Simulation summary

crystal	space group	case	theory	result
Ga6SSe5	P3m1	neutral native Se interstitial, 36-atom cell, from the pure elements	rVV10	formation energy 1.8 eV
IPt6Te7	Pm	middle pair	r²SCAN	density of states N(E) averaged over approximately E_F ± 0.4 eV 0.399 states/eV per atom; energy of the pair relative to the two isolated defects 0.001 eV